Computed values

compound  space group  system  functional  remark  result
monoclinic ordered In$_{0.5}$Ga$_{0.5}$AlO$_{3}$  Cm  ε = -3% along [100], all other strain components zero  PBEsol  -  average nearest-neighbor distance 1.840 Å; shortest center-to-vertex distance in the In coordination polyhedron 2.089 Å; maximum first-shell bond length around indium 2.183 Å
beta-magnesium silicide  -  using the Mg$_{2}$Ge cell parameters  PBEsol  -  average nearest-neighbor distance 2.754 Å; mean Si-site bond distance (CN = 8) 2.754 Å
Cu2PbO2  C2/c  +2.25% shear strain between [100] and [010]  PBE  -  average nearest-neighbor distance 1.954 Å; shortest center-to-vertex distance in the Pb coordination polyhedron 2.313 Å; maximum first-shell bond length around lead 2.538 Å
CdZnGa4O8  F-43m  on the lattice of CdZnIn4O8  PBEsol  -  average nearest-neighbor distance 2.128 Å; mean Ga-site bond distance (CN = 6) 2.120 Å
tetragonal ordered AlP$_{0.5}$As$_{0.5}$  P$\bar{4}$m2  ε = +2% along [110], all other strain components zero  PBEsol  -  average nearest-neighbor distance 2.423 Å; shortest center-to-vertex distance in the P coordination polyhedron 2.400 Å; maximum first-shell bond length around phosphorus 2.401 Å
rhombohedral VTa$_{4}$C$_{5}$  R$\bar{3}$m  +2% (0001) biaxial strain, out-of-plane dimension fixed  PBE  -  average nearest-neighbor distance 2.230 Å; shortest center-to-vertex distance in the V coordination polyhedron 2.190 Å; maximum first-shell bond length around vanadium 2.190 Å
orthorhombic SnAg$_{8}$Se$_{6}$  Pmn2$_{1}$  strained +1.8% in shear between [010] and [001]  PBE  -  average nearest-neighbor distance 2.607 Å; shortest center-to-vertex distance in the Ag coordination polyhedron 2.557 Å; maximum first-shell bond length around silver 3.587 Å
orthorhombic ordered Sn$_{0.5}$Ge$_{0.5}$Se  Pmn2$_{1}$  +3.6% (010) biaxial strain, out-of-plane dimension fixed  rev-vdW-DF2  -  average nearest-neighbor distance 2.678 Å; shortest center-to-vertex distance in the Se coordination polyhedron 2.575 Å; maximum first-shell bond length around selenium 2.827 Å
BaPd2PAs  P4mm  +1.5% shear strain between [001] and [100]  PBEsol  -  average nearest-neighbor distance 2.623 Å; shortest center-to-vertex distance in the Ba coordination polyhedron 3.348 Å; maximum first-shell bond length around barium 3.651 Å
Zn$_{3}$GeSe$_{4}$  -  ultrathin sheet  PBE  -  average nearest-neighbor distance 2.555 Å; thickness between the outermost atoms 1.422 Å; unit-cell edge length a 7.096 Å; mean Zn-site bond distance (CN = 4) 2.532 Å
HfVSe4  P2/m  on the lattice of HfTaSe4  PBE+D3(BJ)  -  average nearest-neighbor distance 2.560 Å; mean V-site bond distance (CN = 6) 2.542 Å
RuCo  R-3m  +3.6% shear strain between [11-20] and [1-100]  PBEsol  not the ground state  average nearest-neighbor distance 2.531 Å; shortest center-to-vertex distance in the Ru coordination polyhedron 2.531 Å; maximum first-shell bond length around ruthenium 2.621 Å
hexagonal gallium nitride  P6$_{3}$mc  using the NbN cell parameters  PBE  -  average nearest-neighbor distance 1.963 Å; mean Ga-site bond distance (CN = 4) 2.054 Å
monoclinic Sn$_{5}$CdMg$_{2}$Se$_{8}$  Pm  +2.4% (001) biaxial strain, out-of-plane dimension fixed  rev-vdW-DF2  -  average nearest-neighbor distance 2.704 Å; shortest center-to-vertex distance in the Cd coordination polyhedron 2.610 Å; maximum first-shell bond length around cadmium 2.760 Å
ScSbSeTe2  -  sheet, +2.4% biaxial strain in its plane  PBEsol  -  average nearest-neighbor distance 2.885 Å; thickness between the outermost atoms 6.653 Å; shortest center-to-vertex distance in the Se coordination polyhedron 2.874 Å; maximum first-shell bond length around selenium 3.039 Å
Li2O  Fm-3m  +3.6% biaxial strain in the (110) plane, other dimensions held  PBEsol  -  average nearest-neighbor distance 2.009 Å; shortest center-to-vertex distance in the O coordination polyhedron 2.009 Å; maximum first-shell bond length around oxygen 2.058 Å